1. fluorite-type BaCl2: GW (G₀W₀@PBE) computed smallest direct gap 7.884 eV